DFT results

At the DFT-r2SCAN level, the La2NiSn4(110) surface in #38 (8.0 Å slab) shows an average distance from each atom to its closest neighbor of 2.787 Å, an extent of the slab's atomic coordinates along the surface normal of 6.547 Å and a closest atom–atom distance of 2.456 Å.
According to DFT-r2SCAN, a sodium-on-barium substitution in BaGaBO3F2 in #176 (on 1 of 6 sublattice sites) has a lattice parameter a of 4.892 Å, a lattice constant c of 9.583 Å, an average distance from the dopant site to its 12 nearest neighbors of 2.951 Å and a per-atom volume change ΔV/V_0 of 0.102 %.
According to DFT-r2SCAN, the Co4PtNi(110) surface in #25 (6.2 Å slab) has an electronic DOS in a window of about ±0.2 eV centered on the Fermi energy of 0.913 states/eV per atom, a spin polarization around the Fermi energy of -63.16 % and a maximum spin magnetic moment on a single atom of 2.094 μB.
According to DFT-HSE06, the Ga3B2NP4(11-20) surface in #160 (3.4 Å slab) (remark: doubtful: it includes the strain energy of another functional's geometry) has a surface formation energy of 0.52 J/m^2.
At the optB88-vdW level, an aluminum-on-gallium substitution in LaPdGa in #187 (on 1 of 12 sublattice sites) (remark: doubtful: it includes the strain energy of another functional's geometry) shows a substitutional energy of 0.18 eV.
According to DFT (LDA), a free-standing 2D crystal of zirconium trisulphide has an E_vac − E_CBM of 5.15 eV.
According to DFT-HSE06, the (010) surface of LiCaGaN2 in P21/c (3.4 Å film) has a calculated smallest direct gap of 2.559 eV.
According to DFT-r2SCAN, the V3PdCu(110) surface in #107 (8.5 Å slab) has an average distance from each atom to its closest neighbor of 2.470 Å, an extent of the slab's atomic coordinates along the surface normal of 6.435 Å and a closest atom–atom distance of 2.384 Å.
According to HISS, a film with its surfaces parallel to the (001) planes of MnGaSn (roughly 12 Å in thickness, outermost Sn sites occupied by Ge) (remark: doubtful) has an E_vac − E_F of 4.84 eV.
According to PET-OMat-S (machine-learned potential), Ru2Si in #62 has a mean atomic volume of 13.2 Å3/atom.
At the DFT-r2SCAN level, BaVNiAsP in C2221 shows an electronic DOS in a window of about ±0.4 eV centered on the Fermi energy of 0.459 states/eV per atom, a spin polarization around the Fermi energy of 42.40 %, a maximum spin magnetic moment on a single atom of 1.470 μB and an alloy formation enthalpy from the I-4m2 parent compounds BaVNiP2 and BaVNiAs2 of 2.319 meV/atom.
At the r2SCAN+SOC level, MgLaCu2 in P63/mmc (remark: doubtful: it includes the strain energy of another functional's geometry) shows an enthalpy of formation of -0.15 eV per atom.